Calculated properties

Compound, Symmetry, Method, Density at 300 K [g/cm³], Static bulk modulus [GPa], Bulk modulus at 0 K [GPa], Bulk modulus at 300 K [GPa], Heat capacity at constant pressure at 300 K [J/(mol K)], Specific heat at 300 K [J/(g K)]
Ba2Ca(BO3)2, C2/m, r²SCAN, 4.64, 79, 76, 73, 196, 0.453